Computed values

* Co₂FeGe (space group Fm-3m): MS2 calculated E_gap 0.00 eV
* Zr3O (space group R-3c), (10-10) surface, 6.5 Å film: optPBE-vdW calculated E_gap 0.00 eV